Zn2Fe(PO4)2·4H2O [P2_1/c, #14], (001) surface plane, terminated by O (out of PO), with O, H, P (out of PO) and H beneath; r²SCAN+U; outer atoms move out from slab middle (O): -0.11 Å